tetragonal InAgTi2(110) surface in P4mm, no. 99 (9.3 Å thin film) was studied in RPBE, where its density of states within about 0.2 eV of the Fermi level equals 1.192 states/eV per atom. tetragonal ordered PbS0.5Se0.5 in P4/mmm, no. 123 was studied in GGA-PBE, where its lattice constant a equals 4.327 Å, its lattice constant c equals 6.114 Å, its density equals 7.623 g/cm³, its mean distance to the nearest neighbour equals 3.057 Å and its shortest distance between two atoms equals 3.057 Å. o-hafnium oxide in Pca21, no. 29 was studied in SCAN (remark: doubtful: it includes the strain energy of another functional's geometry), where its formation energy equals -3.90 eV per atom. In the lab, HfO2 (monoclinic, P21/c) shows a formation enthalpy of -1113 kJ/mol, or -3.8457 eV/atom (298 K). Within GGA-PBEsol, the neutral Ga vacancy in rhombohedral ordered In0.75Ga0.25P0.25As0.75 in R3m, no. 160 (cell size N_atoms = 32) is found to have a mean outward shift of the defect site's first shell of neighbours of -0.183 Å and a largest shift of a host atom of 0.794 Å. tetragonal CuLiS(101) surface in P42/mmc, no. 131 (12.7 Å thin film) was studied in PBE+D3 (remark: doubtful: it includes the strain energy of another functional's geometry), where its surface energy equals 0.81 J/m². Within DFT-LDA, Sb substituting for Se (site 3 of 4) in trigonal SnTiSe4 in P3m1, no. 156 (1-in-16 replacement) (remark: doubtful: it includes the strain energy of another functional's geometry) is found to have a substitution energy of 1.50 eV. Within MACE-MPA-0 (machine-learned potential), a neutral H interstitial in monoclinic GeSi2 in C2/m, no. 12 (supercell of 36 atoms, under silicon-rich conditions) is found to have a formation energy of 0.99 eV. Within PBE+D3(BJ), Ga substituting for Sn in cubic ordered Sn0.25Si0.75C in P-43m, no. 215 (1-in-8 replacement) (remark: doubtful: it includes the strain energy of another functional's geometry) is found to have a substitution energy of -0.31 eV. Within GFN1-xTB (tight binding), Sn3CSi12 in P3m1 is found to have a volume of 21.3 Å³ per atom. Within GGA-PBE, the (11-20) surface of MgZnSe2 in P3m1 (8.2 Å film) is found to have an ionization potential of 6.03 eV. A sheet of Sb2SSeTe in Pm (1 layer) was studied in r2SCAN+D3(BJ) (remark: doubtful), where its electron affinity equals 4.31 eV. Within DFT-LDA, tetragonal ordered Hf0.5Ti0.5N(110) surface in P4/mmm, no. 123 (8.7 Å thin film) is found to have a density of states within about 0.2 eV of the Fermi level of 0.448 states/eV per atom. A two-dimensional structure of rhombohedral Sb2Se2Te in R-3m, no. 166 (1 layer thick) was studied in r2SCAN+D4, where its ionization potential equals 5.62 eV. A sheet of Mo3S4Se2 in Cm (1 layer) was studied in DFT-LDA, where its formation energy equals -0.91 eV per atom. A neutral Fe-on-Co antisite in orthorhombic NiCo2Fe3 in Cmmm, no. 65 (cell size N_atoms = 24) was studied in GGA-PBE, where its density of states within about 0.4 eV of the Fermi level equals 0.924 states/eV per atom, its spin polarisation near the Fermi level equals -63.67 %, its net spin moment of the cell equals 49.83 μB and its largest spin moment on one atom equals 2.744 μB. Within DFT-LDA, a (111)-oriented surface of cubic CeB6 (cerium hexaboride) in Pm-3m, no. 221 (4.7 Å thin film) is found to have a largest spin moment on one atom of 0.459 μB. A two-dimensional structure of Si4H (H → Br in the outermost H layer) was studied in optB86b-vdW, where its ionization potential equals 5.49 eV. monoclinic ordered BiSbS0.5TeSe1.5 in Pm, no. 6 was studied in PBE+D3 (remark: doubtful: the gap is so narrow that the bands may be inverted), where its mean electron effective mass equals 0.15 electron masses. Within r2SCAN+D3(BJ), a sheet of Sn3SSe5 in P31m (1 layer) is found to have a cleavage energy of 0.29 J/m². Within GGA-PBE, a neutral S-on-Te antisite in Pb2STe in R-3m (28-atom cell, from the pure elements) is found to have a formation energy of -0.13 eV. Within r2SCAN+D3(BJ), TaNbSeSTe2 in P3m1 is found to have a lattice constant a of 3.534 Å and a lattice constant c of 26.66 Å. Within WC, a two-dimensional structure of rhombohedral CdCl2 (cadmium chloride) in R-3m, no. 166 (1 layer thick) is found to have an electron affinity of 4.11 eV. Ge substituting for Ga in monoclinic InGaO3 in C2/m (1 in 6) was studied in MACE-MPA-0 (machine-learned potential), where its substitution energy equals 0.90 eV. Within GGA-PBEsol, rhombohedral Si2CGe(11-20) surface in R3m, no. 160 (10.0 Å thin film) is found to have a theoretical band gap of 0.00 eV.